First-principles data

crystal  space group  case  functional  remark  result
symmetric Σ7 (321)[-111] tilt grain boundary in RuAl (CsCl structure) decorated with Co on Ru sites  -  solute coverage 3.0 atoms/nm²  PBEsol + Landauer transport  the same calculation in r2SCAN missed its lab check on pure metals' clean boundaries; the functionals differ widely on the added resistance; what a magnetic solute adds depends strongly on the functional; the functionals differ on the solute's moment; may not be converged; its magnetic state is unsure  impurity-induced excess boundary resistance (resistance × area) -0.21 fΩ m²; ASR (area-specific resistance) 0.860 fΩ m²; mean probability of electron backscattering at the interface 54.1 %; specific Landauer conductance (per unit area) 0.6286 ×10¹⁵ S/m²
the reaction MoF5* → MoF4* + F* on Si-terminated tetragonal MoSi2(112) precovered with 5.6 I per nm²  -  1.24 nm² cell  harmonic transition-state theory on r²SCAN+rVV10//rev-vdW-DF2  the same calculation in rev-vdW-DF2 missed its lab check on clean surfaces' barriers; the surface itself rearranges; the layer rearranges into a higher form than its reference, and a lower one may exist; the search may have missed a lower arrangement of the layer; may be too fast, as any rise to the separated fragments isn't counted; further bonds break past the saddle  decadic logarithm of the forward rate coefficient in s⁻¹ at 200 °C 6.0; decadic logarithm of the forward rate coefficient in s⁻¹ at 300 °C 7.0; decadic logarithm of the forward rate coefficient in s⁻¹ at 400 °C 7.6; log10 of the reactive sticking probability at 300 °C, assuming no blocking by the layer 0.0
monoclinic Ga₂O₃  -  vacancy on the oxygen sublattice next to hafnium replacing gallium, Ga site with 6 O at avg. 2.00 Å and O site with 4 Ga at avg. 2.01 Å, spin moment 1 μB for charge +2 and 0 μB for charge +1, metastable state at charges +2 and +1  HISS  one charge is never the lowest (negative U); the pair isn't bound at some charges; the host also self-traps holes; such values missed their lab check  E_em for hole capture at q = +1 (vertical, if radiative) 1.64 eV; vertical valence-band-to-defect transition energy, initial charge +2 4.35 eV
HfN  Fm-3m  in shear on (110) along [1-10], other stresses relaxed  r2SCAN meta-GGA  -  Cauchy shear stress at 1.4% shear strain 3.68 GPa; Cauchy shear stress at 3.5% shear strain 8.88 GPa; Cauchy shear stress at 7% shear strain 16.7 GPa
bare (-111) surface of monoclinic ZrO₂  -  surface O atom (bonded to 2 Zr, and to Si of the adsorbate; 0.1 Å above the adsorbate-free surface's top heavy atom) beside reacted SiMe2Cl2 (split into C2H6ClSi (on O and Zr) and Cl (on Zr)), surface coverage 0.75 nm⁻²  PBEsol ΔSCF on r²SCAN+rVV10 geometries  its lab check passed, but had no case like this; other products may be lower  BE(O 1s) relative to E_vac of the surface prior to adsorption (single-line experimental calibration) 536.31 eV; O 1s chemical shift referenced to the substrate's own O 1s line 0.97 eV
α-cristobalite SiO2(101) with 4.9 single silanols per nm²  -  reaction O-VO(OiPr)2* + H2O + H2O → O-VO(OH)(OiPr)* + iPrOH + H2O (co-reactant's ligand exchange; following O-H* + VO(OiPr)3 → O-VO(OiPr)2* + iPrOH; the grafted V is bonded to one O of the surface), 1.63 nm² cell  rev-vdW-DF2//r²SCAN+rVV10  not checked against measurements  pre-reaction co-adsorption energy of both molecules, negative for binding -1.28 eV; reaction energy ΔE, separated reactants → separated products 0.41 eV; reaction energy for the lowest-energy site found, between separated reactants and separated products 0.31 eV; E(adsorbed products) − E(separated reactants), before desorption -0.69 eV; ΔE_des for release of both gas-phase products 1.10 eV
metal–insulator–metal stack of o-Hf₀.₅Zr₀.₅O₂ and two W(001) contacts, enriched in oxygen by 6.0 atoms per nm²  -  O atom (bonded to 2 W at 2.03 to 2.45 Å and 2 Hf at 2.12 to 2.35 Å; 2.4 Å from the defect's centre; 1.7 Å into the orthorhombic Hf0.5Zr0.5O2 from the electrode's outer plane that the polarization points away from) at interstitial H (0.9 Å outside the electrode's outer plane that the polarization points away from) in a stack  LAK ΔSCF on r²SCAN geometries  atoms' shifts narrowly missed their lab check; one small model of the interface; the stack has a lower, rebuilt form; the shift's zero is unsure by a few tenths of an eV  oxygen 1s binding-energy shift relative to the mean line of defect-free orthorhombic Hf₀.₅Zr₀.₅O₂ atoms 3 to 5.5 Å from the metal -0.72 eV
hydroxylated monoclinic HfO2(001), with 7.6 bridging OH per nm²  -  band of the Hf-Cl stretch of Cl bonded to Hf (mixed with the Hf-O stretch of OH bonded to two Hf; one mode per cell) at the reacting site before the step O-H* + (O)2HfCl2* → (O)3HfCl* + HCl (earlier: HfCl4 binds at O-H and loses Cl as HCl, then the grafted group loses Cl as HCl to another O-H; one surface proton had also moved), 1.1 nm² cell  DFT (PBEsol)  such values missed their lab check in r2SCAN+rVV10; less sure, as it couples to atoms that were held  harmonic frequency 366 1/cm
otherwise H-terminated Ge(001)-(2×1)  -  reaction F* + H* → HF(g) (recombinative desorption) at facing atoms of two dimer rows (Ge-F and Ge-H), slab model with a 2.56 nm² lateral cell  r²SCAN+rVV10  -  transition-state interatomic distance of the F–H bond made in the reaction 1.22 Å; TS bond length of the Ge–H bond that is cleaved 1.86 Å; TS bond length of the Ge–F bond that is cleaved 2.16 Å; ν_i(TS), lower bound 1086 1/cm
β-phase Si₃N₄(0001) with surface group densities of 6.0 nm⁻² (NH₂) and 6.0 nm⁻² (NH)  -  reaction N-H* + SiHCl3 → N-SiHCl2* + HCl (first ligand exchange), slab model with a 1.50 nm² lateral cell  ωB97M-V//r²SCAN+rVV10  r2SCAN+rVV10 missed its lab check on barriers; a lower path may exist  energy barrier measured from the adsorbed state 0.60 eV; overall energy barrier including desorption (largest rise from any state to a later one) 0.60 eV
4H-SiC(11-20) surface covered with nitrided SiO₂  -  N atom (bonded to 3 Si at 1.73 to 1.75 Å; 4.4 Å from the defect's centre; 1.0 Å into the 4H-SiC from the interface) at interstitial H (charge -1; 2.4 Å into the amorphous SiO2 from the interface) in a stack  HSE06 hybrid DFT  one small model of the interface  ground-state intrinsic atomic orbital (IAO) charge on the nitrogen atom -1.09 e
gas-phase formation of VCl₃I and SiH₂ClI from VCl₄ and SiH₂I₂ via ligand exchange  -  -  ωB97M-V//ωB97X-D3(BJ)  not checked against measurements  ΔH of reaction at 298 K -9.5 kJ mol⁻¹; reaction free energy ΔG at 100 °C and 1 bar -15.5 kJ mol⁻¹; reaction free energy ΔG at 200 °C and 1 bar -17.0 kJ mol⁻¹; reaction free energy ΔG at 300 °C and 1 bar -18.4 kJ mol⁻¹; reaction free energy ΔG at 400 °C and 1 bar -19.8 kJ mol⁻¹
CdF2(111)  -  reaction Cd* + 2 F* + HBr(g) → Cd vacancy + CdFBr(g) + HF(g) at a top Cd atom (originally bonded to 7 F), 1.50 nm² cell  rev-vdW-DF2//r²SCAN+rVV10  r2SCAN+rVV10 missed its lab check on which materials etch  overall reaction energy, normalized per atom removed 2.75 eV
InP  F-43m  ordered alloy with Cd on 1 of 8 In sites, neutral In7CdP8 cell of symmetry F-43m, in shear on (111) along [11-2], other stresses relaxed  r2SCAN meta-GGA  not checked against measurements; another distortion may set in much earlier; earlier instabilities weren't tested  ideal shear strength (first maximum of the true stress) 4.40 GPa; engineering shear strain at peak shear stress 42 %; solute-induced relative change in the ideal shear strength (ISS) of the host -7.4 %
bilayer of H-MoSTe (S-Mo-Te from the bottom) with its upper layer shifted 5/12 of the cell's long diagonal from AbA AbA stacking  -  sites lettered from the bottom, anions in capitals, AbA BcB is at 1/3  r²SCAN+rVV10  not checked against measurements; rough, as the gap is nearly or fully closed  relative energy with respect to AbA BcB stacking 11.67 meV per unit cell; vertical separation between the closest atomic planes of neighboring layers 3.347 Å; electrostatic potential step Δφ across the slab (vacuum above minus below) 2596.4 mV
ordered Mg₀.₂₅Zn₀.₇₅Se  P-43m  bismuth replacing zinc, ordered phase of the alloy  r²SCAN with HSE06 band edges  a further charge may be stable  highest stable charge state 1 e; q_min (lowest stable charge state) 0.00 e
amorphous InGaZnO4 with 6.9 OH per nm²  -  band of the bend of OH bonded to two Zn (the lower in wavenumber of 2 such; one mode per cell) at the reacting site after the step O-H* + O-ZnEt* → (O)2Zn* + C2H6 (earlier: ZnEt2 binds at O-H and loses Et as C2H6), 1.2 nm² cell  rev-vdW-DF2  not checked against measurements; one small patch, and a learned potential made the glass; the product may have lower forms; less sure, as it couples to atoms that were held  IR intensity per cell with the field normal to the surface 2.5 km/mol
wurtzite GaN  -  fluorine at an interstitial site next to magnesium replacing gallium, charge -1, spin 1/2, about Cs symmetry, nucleus: N with 4 Ga at 1.94 to 1.96 Å, 2.77 Å from the atom with the most spin  r²SCAN on HSE06 geometries  in a test radical the isotropic part was over 25% off the all-electron value  ¹⁴N isotropic hyperfine coupling constant 15.1 MHz; ¹⁴N dipolar HFCC A_dip (A∥ = A_iso + 2A_dip) 4.39 MHz
initially bare Ru(0001), then modified (added Cl: 4.0 per nm²)  -  recoil ejection of RuCl from the surface, kick along the outward normal to the group fragment of 1 Ru and 1 Cl as a whole with ligands that it shared with its neighbours, which has 9 Ru-Ru and 2 Cl-Ru bonds to the surface and whose Ru lies 1.95 Å below the highest atom, 0.76 nm² cell at 0 K  PBEsol on r²SCAN geometries  the same calculation in r2SCAN missed its lab check on differences between elements' cohesive energies  frozen-atom removal energy (to take neutral fragment of 1 Ru and 1 Cl far away with every atom frozen) 10.38 eV
H at the Σ9 (221)[1-10] symmetric tilt boundary in face-centred cubic Ir  -  interstitial segregant, 4.51 atoms/nm² of boundary  r²SCAN + Landauer transport  this method missed its lab check on pure metals' clean boundaries; may not be converged  impurity-induced excess boundary resistance (resistance × area) 0.052 fΩ m²; ASR (area-specific resistance) 0.686 fΩ m²; mean probability of electron backscattering at the interface 57.3 %; specific Landauer conductance (per unit area) 0.8354 ×10¹⁵ S/m²
interstitial oxygen near the SiO₂/Si(110) heterointerface  -  depth of 4.8 Å in amorphous SiO₂ from interface 1, 2 Si neighbor(s) in charge state 0, 2 Si neighbor(s) in charge state -2  HSE06 hybrid DFT  one site in one model; the defect moves or rebonds away from this site; its depth differs with its charge  net spin magnetic moment in charge state -1 1 μB; d_min of the O atom (bond to Si, q = -1) 1.622 Å; intrinsic atomic orbital (IAO) partial charge of O in charge state -1 -0.93 e; Hirshfeld spin moment of the O atom carrying the most spin, charge state -1 0.54 μB
3C-SiC  F-43m  La on Si's site, neutral, 1 unpaired electron  r²SCAN + T-matrix  not checked against measurements; leaves out scattering by the defect's spin or reorientation  lowest frequency of resonant phonon scattering, identified from phase shifts, sharp or broad 2.4 THz
[VO(H₂O)₅]²⁺ + C₂H₄NO₂⁻ = [VO(C₂H₄NO₂)(H₂O)₃]⁺ + 2 H₂O (aqueous)  -  ligand, in any protonation state: glycinate  r²SCAN-D4/SMD//B3LYP-D4 with no outer waters  the same calculation in ωB97M-V/SMD missed its lab check; the method's mean absolute error on like measurements is 10.1 log units  log stability constant (log₁₀ K) at 25 °C 20.3
H diffusion into the Rh(100) surface  -  at 15.5 H nm⁻² (9 in the cell), for the most weakly bound adatom with the others left on the surface: lowest-energy surface site → lowest-energy site down to 2.15 Å, tunneling ignored  BEEF-vdW + harmonic transition-state theory on rescaled rev-vdW-DF2 geometries and vibrations  not checked against measurements  lg(k/s⁻¹) at 200 °C 5.1; lg(k/s⁻¹) at 300 °C 6.5; lg(k/s⁻¹) at 400 °C 7.5
clean (111) surface of aluminum  -  surface Al atom (bonded to 7 Al, and to C of the adsorbate; 0.4 Å above the adsorbate-free surface's top heavy atom; one of 2 alike) beside intact adsorbed C2H4, surface coverage 0.91 nm⁻²  r²SCAN+rVV10  -  length of the shortest aluminum–aluminum bond 2.79 Å; max. Al-Al bond distance 3.01 Å; Al–C(ads) bond length 2.04 Å
Cu  Fm-3m  Zn randomly substituted for Cu, N_defects/N_sites = 5.8/100  DFT (PBEsol)  -  mass per unit volume 9.26 g/cm^3; volume dilatation referred to a perfect lattice of as many sites (uncertain by no less than 0.5 percentage points) 1.4 %
O-vacancy defect in a-In-Ga-Zn-O of metal composition In:Ga:Zn = 2:3:1 (atomic)  -  number of atoms: 174, sample index: 2, Fermi level: CBM, reference: ½O₂  HSE06 hybrid DFT  a learned potential made the glass; not checked against measurements; corrected for the glass's own relaxation  formation energy of the energetically most favourable site, charge +2 1.76 eV
tetragonal GeO₂  -  rhodium replacing germanium, charge +1, spin 1, about D2h symmetry, nucleus: Ge with 6 O at 1.85 to 1.90 Å, 3.47 Å from the atom with the most spin, mean of 4 alike  HSE06 hybrid DFT  the isotropic part lacks core polarization  smallest-magnitude principal value of the ⁷³Ge hyperfine tensor 1.00 MHz; ⁷³Ge A-tensor principal component (second largest in magnitude) 1.21 MHz; ⁷³Ge principal hyperfine coupling constant (largest in magnitude) 1.25 MHz
gaseous WOBr3  -  name: tribromooxotungsten  G0W0@ωB97X-D3(BJ)//ωB97X-D3(BJ)  not checked against measurements  IE of occupied level 13, numbered from the top with degenerate levels merged 14.5 eV; IE of occupied level 14, numbered from the top with degenerate levels merged 24.3 eV; IE of occupied level 15, numbered from the top with degenerate levels merged 24.7 eV; IE of occupied level 16, numbered from the top with degenerate levels merged 29.1 eV
C  Fd-3m  Be on C's site next to a vacancy of C, net spin 1 μB at charge +1 and 0 μB at charge 0  HISS  -  mass-weighted lattice relaxation ΔQ between the +1 and 0 charge states 0.68 amu^½ Å; largest atom displacement on changing charge state, +1/0 0.17 Å
gaseous NiH(dmap)  -  name: (1-dimethylamino-2-propoxo)hydridonickel  binary-encounter-Bethe (BEB) theory on G0W0 levels//ωB97X-D3(BJ)  not checked against measurements  k_ion (Maxwellian electrons, k_BT = 2 eV) 5.1e-16 m³/s; k_ion (Maxwellian electrons, k_BT = 3 eV) 3.9e-15 m³/s; k_ion (Maxwellian electrons, k_BT = 5 eV) 2.5e-14 m³/s; k_ion (Maxwellian electrons, k_BT = 10 eV) 1.4e-13 m³/s
cubic AlAs  -  phosphorus at an interstitial site  DD-RSH-CAM  a lower state may be missing; the guest may have taken a host atom's site; a charge may not be stable; a further charge may be stable; this method missed its lab check  highest stable charge state 3 e